crystal	space group	case	method	result
Al5Ba4CaIn	P-6m2	Hg(Al) center (4-fold site), substitution level 1/20	r2SCAN	lattice parameter along the a axis 6.057 Å; lattice constant c 10.90 Å; mean dopant–neighbour distance over the 4 closest atoms 2.758 Å; atomic volume change ΔΩ/Ω0 0.693 %
BaPdI4O12	P1	Sn substituting for I (site 3 of 4), 25% Sn	PBEsol	lattice parameter along the a axis 5.651 Å; lattice constant b 7.522 Å; lattice constant c 7.480 Å; mean dopant–neighbour distance over the 3 closest atoms 2.017 Å